Simulation summary

## polar orthorhombic (Pca21) ZrO₂ with 12.5% Ce on the cation sites, the dopants filling adjacent cation planes in turn, normal to the a axis, no applied stress, Zr₂₈Ce₄O₆₄ supercell, polarization reversed uniformly by way of the tetragonal phase
r2SCAN+rVV10 results
remark: not checked against measurements
switching barrier: 25.3 meV per formula unit
energy of the reversed state relative to the start, with the dopants left in place: -0.1 meV per formula unit
spontaneous polarization (half the charge switched along c): 50.1 μC/cm²

## In-Ga-O in the amorphous phase (In:Ga at. ratio 1:2), In atom (bonded to 5 O; 3.15 Å from the defect) at interstitial H (charge -1; as a hydroxyl; nearest metals Ga at 2.3 Å, Ga at 2.6 Å, Ga at 2.7 Å, In at 2.8 Å and Ga at 3.1 Å)
LAK on r2SCAN geometries results
remark: such values missed their lab check, which had only other elements; a learned potential made the glass; metals trap two of the electrons, and in HSE06 such forms are almost never as stable as charge +1; includes a lasting rearrangement of the glass; the sign means little, as η is near 1
quadrupole coupling C_Q of ¹¹⁵In: -170 MHz

## dissociative electron attachment to gas-phase ZrH₃ yielding H⁻ and ZrH₂
ωB97M-V//ωB97X-D3(BJ) results
remark: not checked against measurements
thermochemical threshold energy at 0 K: 2.36 eV

## gaseous GaMe(tBu), name: (tert-butyl)(methyl)gallium
binary-encounter-Bethe (BEB) theory on Hartree-Fock orbitals with an ωB97M-V threshold results
remark: not checked against measurements
electron-impact ionization rate coefficient (Maxwellian electrons, kT = 2 eV): 9.3e-16 m³/s
electron-impact ionization rate coefficient (Maxwellian electrons, kT = 3 eV): 5e-15 m³/s
electron-impact ionization rate coefficient (Maxwellian electrons, kT = 5 eV): 2.6e-14 m³/s
electron-impact ionization rate coefficient (Maxwellian electrons, kT = 10 eV): 1.2e-13 m³/s